DFT results

Q: What does AM05 give for YScSeS [Cm] (remark: doubtful: it includes the strain energy of another functional's geometry)?
A: The mixing enthalpy with respect to R3m Sc2SeS and R3m Y2SeS is 18.83 meV/atom.